Calculated properties

* H-covered AlN(000-1), neutral As atom on N's site, H on three of every four top atoms, 1.00 nm² cell: HSE06-D3(BJ)//r2SCAN+rVV10 (remark: r2SCAN+rVV10 missed its lab check; includes a rearrangement of the surface) segregation energy from the fifth atomic layer to the top atomic layer (a covered site) (negative if favourable) -1.29 eV, segregation energy from the fifth atomic layer to the top atomic layer (a threefold site) (negative if favourable) -2.92 eV, segregation energy, L5 → L3, negative if favored -0.09 eV